Formula & System & Theory & Remark & Result \\
\hline
amorphous Ga$_2$O$_3$ & Ga atom (bonded to 5 O; 3.21 Å from the defect) at an O vacancy (charge +2; the missing O was bonded to 3 Ga; nearest metals Ga at 1.8 Å, Ga at 2.2 Å, Ga at 2.4 Å, Ga at 2.4 Å and Ga at 3.2 Å) & r2SCAN meta-GGA & such values missed their lab check; a learned potential made the glass; includes a lasting rearrangement of the glass & C_Q(⁷¹Ga) 17.2 MHz; η$_Q$ 0.44 \\
amorphous gallium zinc oxide with an atomic Ga:Zn ratio of 5:1 & Ga atom (bonded to 4 O; 3.27 Å from the defect) at an O vacancy (charge +2; the missing O was bonded to 2 Ga and 1 Zn; nearest metals Ga at 2.0 Å, Zn at 2.4 Å, Ga at 2.9 Å, Ga at 3.0 Å and Ga at 3.1 Å) & r2SCAN meta-GGA & such values missed their lab check; a learned potential made the glass; includes a lasting rearrangement of the glass & C_Q(⁷¹Ga) 33.1 MHz; η$_Q$ 0.39 \\
InGaZnO$_4$ (amorphous, quench rate = 270 K/ps) & Ga atom (bonded to 4 O; 3.90 Å from the defect) at an O vacancy (charge 0; the missing O was bonded to 2 In and 1 Ga; nearest metals In at 1.7 Å, In at 1.8 Å, Ga at 2.4 Å, Ga at 3.5 Å and In at 3.7 Å) & HSE06 on r²SCAN geometries & such values missed their lab check; a learned potential made the glass; includes a lasting rearrangement of the glass & C_Q(⁷¹Ga) -14.6 MHz \\
amorphous indium gallium oxide with an atomic In:Ga ratio of 1:1 & Ga atom (bonded to 4 O; 3.82 Å from the defect) at an O vacancy (charge +2; the missing O was bonded to 3 In and 1 Ga; nearest metals In at 2.2 Å, Ga at 2.3 Å, In at 2.5 Å, In at 2.6 Å and Ga at 3.8 Å) & LAK on r²SCAN geometries & such values missed their lab check; a learned potential made the glass & C_Q(⁷¹Ga) -22.0 MHz \\
amorphous InGaZnO_x (In/Ga/Zn molar ratio 3/2/1) & Ga atom (bonded to 5 O at 1.88 to 2.16 Å), sample 1, generated by quenching, no defect introduced & r²SCAN with semicore states & such values missed their lab check; a learned potential made the glass & C_Q(⁷¹Ga) -15.3 MHz \\
amorphous gallium zinc oxide with an atomic Ga:Zn ratio of 1:1 & Ga atom (bonded to 4 O at 1.83 to 1.85 Å), sample 1, generated by quenching, no defect introduced & r2SCAN meta-GGA & such values missed their lab check; a learned potential made the glass & C_Q(⁷¹Ga) -16.4 MHz; η$_Q$ 0.72 \\
amorphous In-Ga-Zn oxide (In:Ga:Zn = 4:2:3) & Ga atom (bonded to 4 O; 3.52 Å from the defect) at an O vacancy holding one H (charge +1; as H on metal; the missing O was bonded to 3 In; nearest metals In at 2.0 Å, In at 2.5 Å, Zn at 2.8 Å, In at 2.9 Å and In at 3.3 Å) & HSE06 on r²SCAN geometries & such values missed their lab check; a learned potential made the glass; the sign means little, as η is near 1 & C_Q(⁷¹Ga) 15.8 MHz \\
amorphous indium gallium oxide with an atomic In:Ga ratio of 1:5 & Ga atom (bonded to 5 O at 1.84 to 2.28 Å), sample 2, generated by quenching, no defect introduced & r2SCAN meta-GGA & such values missed their lab check; a learned potential made the glass & C_Q(⁷¹Ga) 19.4 MHz; η$_Q$ 0.59 \\
amorphous indium gallium oxide with an atomic In:Ga ratio of 2:1 & Ga atom (bonded to 4 O at 1.81 to 1.88 Å) (the higher in coupling of 2 such), sample 1, generated by quenching, no defect introduced & r2SCAN meta-GGA & such values missed their lab check; a learned potential made the glass & C_Q(⁷¹Ga) 25.7 MHz; η$_Q$ 0.33 \\
amorphous InGaZnO_x (In/Ga/Zn molar ratio 1/1/2) & Ga atom (bonded to 4 O; 3.61 Å from the defect) at an O vacancy holding two H (charge 0; as two H on metals; the missing O was bonded to 1 In and 3 Zn; nearest metals Zn at 1.8 Å, In at 2.1 Å, Zn at 2.1 Å, Zn at 2.6 Å and Zn at 3.5 Å) & LAK on r²SCAN geometries & such values missed their lab check; a learned potential made the glass & C_Q(⁷¹Ga) -14.8 MHz \\
amorphous In-Ga oxide (In:Ga = 3:1) & Ga atom (bonded to 5 O; 3.02 Å from the defect) at interstitial H (charge -1; as H on metal; nearest metals In at 1.8 Å, In at 1.9 Å, Ga at 2.8 Å, Ga at 3.0 Å and Ga at 3.7 Å) & r2SCAN meta-GGA & such values missed their lab check; a learned potential made the glass; usually not the lowest form at this charge & C_Q(⁷¹Ga) 10.9 MHz; η$_Q$ 0.87 \\
amorphous InGaZnO_x (In/Ga/Zn molar ratio 1/4/1) & Ga atom (bonded to 4 O; 3.77 Å from the defect) at an O vacancy holding one H (charge +1; as H on metal; the missing O was bonded to 1 In and 2 Ga; nearest metals Ga at 1.9 Å, In at 2.5 Å, Ga at 2.9 Å, Ga at 2.9 Å and Ga at 3.3 Å) & r2SCAN meta-GGA & such values missed their lab check; a learned potential made the glass; the sign means little, as η is near 1 & C_Q(⁷¹Ga) -16.1 MHz; η$_Q$ 0.94 \\
amorphous InGaZnO_x (In/Ga/Zn molar ratio 2/1/1) & Ga atom (bonded to 5 O; 3.01 Å from the defect) at interstitial H (charge -1; as H on metal; nearest metals Ga at 1.8 Å, In at 2.1 Å, Zn at 2.6 Å, Zn at 2.7 Å and In at 3.0 Å) & HSE06 on r²SCAN geometries & such values missed their lab check; a learned potential made the glass; usually not the lowest form at this charge & C_Q(⁷¹Ga) 15.7 MHz \\
amorphous InGaZnO_x (In/Ga/Zn molar ratio 2/2/1) & Ga atom (bonded to 4 O; 3.98 Å from the defect) at interstitial H (charge -1; as H on metal; nearest metals In at 1.9 Å, In at 2.0 Å, Ga at 2.6 Å, Ga at 3.1 Å and In at 3.1 Å) & HSE06 on r²SCAN geometries & such values missed their lab check; a learned potential made the glass; usually not the lowest form at this charge & C_Q(⁷¹Ga) -13.5 MHz \\
amorphous gallium zinc oxide with an atomic Ga:Zn ratio of 1:2 & Ga atom (neighbours O at 1.87, 1.92 and 2.02 Å; H at 1.55 Å; nearest metal Zn at 2.82 Å; 1.55 Å from the defect) at an O vacancy holding one H (charge +1; as H on metal; the missing O was bonded to 2 Ga and 1 Zn; nearest metals Ga at 1.7 Å, Zn at 2.9 Å, Ga at 3.0 Å, Zn at 3.4 Å and Zn at 3.4 Å) & r2SCAN meta-GGA & such values missed their lab check; a learned potential made the glass & C_Q(⁷¹Ga) -35.1 MHz; η$_Q$ 0.63 \\
amorphous InGaZnO_x (In/Ga/Zn molar ratio 1/3/2) & Ga atom (bonded to 4 O; 3.71 Å from the defect) at an O vacancy holding two H (charge +2; as one H on metal and a hydroxyl; the missing O was bonded to 1 Ga and 3 Zn; nearest metals Ga at 1.7 Å, Zn at 2.1 Å, Zn at 2.2 Å, Zn at 2.7 Å and Ga at 3.0 Å) & HSE06 on r²SCAN geometries & such values missed their lab check; a learned potential made the glass; includes a lasting rearrangement of the glass & C_Q(⁷¹Ga) 21.0 MHz \\
amorphous InGaZnO_x (In/Ga/Zn molar ratio 5/1/6) & Ga atom (bonded to 4 O; 3.09 Å from the defect) at interstitial H (charge -1; as H on metal; nearest metals Zn at 1.7 Å, In at 2.0 Å, In at 2.6 Å, Zn at 3.0 Å and Ga at 3.1 Å) & HSE06 on r²SCAN geometries & such values missed their lab check; a learned potential made the glass; usually not the lowest form at this charge & C_Q(⁷¹Ga) -15.8 MHz \\
amorphous InGaZnO_x (In/Ga/Zn molar ratio 1/2/1) & Ga atom (bonded to 4 O; 3.79 Å from the defect) at interstitial H (charge -1; as H on metal; nearest metals In at 1.8 Å, In at 2.6 Å, In at 3.2 Å, In at 3.4 Å and Ga at 3.4 Å) & r2SCAN meta-GGA & such values missed their lab check; a learned potential made the glass; usually not the lowest form at this charge; the sign means little, as η is near 1 & C_Q(⁷¹Ga) 6.0 MHz; η$_Q$ 0.99 \\
amorphous InGaZnO_x (In/Ga/Zn molar ratio 3/1/2) & Ga atom (bonded to 5 O at 1.86 to 2.28 Å), sample 2, generated by quenching, no defect introduced & HSE06 on r²SCAN geometries & such values missed their lab check; a learned potential made the glass & C_Q(⁷¹Ga) -17.8 MHz \\
amorphous InGaZnO_x (In/Ga/Zn molar ratio 2/1/3) & Ga atom (bonded to 5 O; 3.82 Å from the defect) at interstitial H (charge -1; as H on metal; nearest metals In at 1.8 Å, In at 2.5 Å, In at 2.9 Å, In at 3.2 Å and Zn at 3.3 Å) & LAK on r²SCAN geometries & such values missed their lab check; a learned potential made the glass; usually not the lowest form at this charge & C_Q(⁷¹Ga) 20.7 MHz \\